F as an interstitial at the interface of NiSi2(111) on Si(111), type B, 1.95×10¹⁴ per cm² by DFT-HSE06 (remark: another sort of site lies lower; an idealized interface; the same calculation in r2SCAN failed its lab check) -> dopant segregation energy (interface minus Si bulk) -0.80 eV, segregation energy from bulk NiSi2 -2.06 eV, dopant energy difference (NiSi2 interior minus Si interior) 1.26 eV, electron barrier change due to interface doping, Φ_Bn(doped) − Φ_Bn(clean) -0.62 eV